## Hg₂ZnTe₃ (#44)
GGA-PBEsol results
formation energy: -0.23 eV/atom

## In2SSe2 (Imm2)
PBEsol+D3 results
volume: 26.5 Å³/atom

## MgBe₃S₂Te₂ (#38)
r²SCAN results
volume: 20.5 Å³/atom

## PbCl2 (P21/m), +1.5% biaxial strain in the (100) plane, other dimensions held
DSH results
calculated band gap: 5.36 eV
measured: unstrained PbCl2 (orthorhombic, Pnma): band gap 4.88 eV (298 K)

## BeCdGeS3O (P1), -1% biaxial strain in the (010) plane
GGA-PBEsol results
energy relative to the unstrained cell: 1.249 meV/atom
mean in-plane stress, positive in tension: -1.104 GPa

## Au₃Ag (#25), under 4.5 GPa pressure
r2SCAN-L results
volume: 17.4 Å³/atom

## Al₇P₂As₅ (#160)
DFT-LDA results
remark: doubtful: it includes the strain energy of another functional's geometry
formation energy: -0.50 eV/atom

## In₄Se₅S (#6)
LMBJ results
remark: doubtful
hole mass (harmonic mean over directions): 0.864 m_e

## Ti₃SeS₅ (#157)
DFT-LDA results
remark: doubtful: it includes the strain energy of another functional's geometry
energy of mixing from TiSe2 and TiS2 in the P-3m1 structure: 0.276 meV/atom

## RbCs2NbO4 (I-42m)
r²SCAN results
volume: 26.5 Å³/atom

## SrGaPO (#156)
ωB97X results
calculated band gap: 7.04 eV

## Sr₄AsBiO (#107)
HSE results
volume: 29.9 Å³/atom

## antifluorite dimagnesium silicide, under biaxial strain of +3% in the (110) plane, other dimensions fixed
r²SCAN results
lowest optical phonon at the zone centre (negative if imaginary): 236.1 cm⁻¹

## Cs3Li3P2 (R-3m)
MACE-MPA-0 (machine-learned potential) results
bulk modulus: 18 GPa

## In₂B₃P₄As (#160)
GGA-PBEsol results
volume: 16.0 Å³/atom

## CaAuZn3 (I4mm)
SOGGA11 results
remark: without LO-TO splitting
highest zone-center phonon frequency: 173 cm-1

## hafnium germanate (#65), under biaxial strain of +3% in the (001) plane, other dimensions fixed
evGW0@r2SCAN results
calculated smallest direct gap: 3.572 eV

## BiAlO₃ (#99)
HSE results
volume: 11.8 Å³/atom

## Zn₆Ag₂B (#225)
PET-MAD-S 1.6 (machine-learned potential) results
formation energy: 0.16 eV/atom

## fluorite-type PtSn₂ (#225), (111) plane strained biaxially by +2%
r2SCAN+SOC results
density of states within about 0.2 eV of the Fermi level: 0.338 states/eV per atom
mean Fermi velocity: 8.219 10⁵ m/s
energy relative to the unstrained cell: 7.294 meV/atom
mean in-plane stress, positive in tension: 2.534 GPa

## MgHg₂WN₄ (#121)
GGA-PBEsol results
elastic constant C11: 158.7 GPa
elastic constant C12: 103.7 GPa
elastic constant C13: 106.7 GPa
elastic constant C33: 166.7 GPa
elastic constant C44: 14.26 GPa

## AgAuIn₂ (#123), under 10 GPa pressure
HSE results
calculated band gap: 0.00 eV

## Au₃Al (#187)
r2SCAN-L results
calculated band gap: 0.00 eV

## SrCdAsI (#166), (0001) plane strained biaxially by -2%
rVV10 results
calculated smallest direct gap: 0.741 eV